DFT results

CsF$_4$KO$_2$W (Cm, #8) | PET-MAD-S 1.6 (machine-learned potential) | transverse sound velocity v$_t$ of the polycrystalline aggregate: 1.406 km/s | Debye temperature from elastic constants: 178.2 K